Calculated properties

[VASP (PBEsol with hybrid band edges)] Ge:Ga ([Ga] = 10^20.22 cm⁻³) grown at 600 °C: log10 of the holes per cm³ = 20.22
[r2SCAN meta-GGA] InSn2TaO8 (space group C2/m, monoclinic): net magnetic moment = 0.00 μB per atom